First-principles data

AgZnAsS3 (Cc, no. 9) by r²SCAN → hydrostatic bulk modulus 45.3 GPa
Ba8Rh3S (R-3m, no. 166) by r²SCAN+rVV10 → hydrostatic bulk modulus 11.1 GPa
Ba2Rh3 (P-3m1, no. 164) by r²SCAN+rVV10 → hydrostatic bulk modulus 16.4 GPa
Sc4ZrAg (P4/mmm, no. 123) by r²SCAN → hydrostatic bulk modulus 68.3 GPa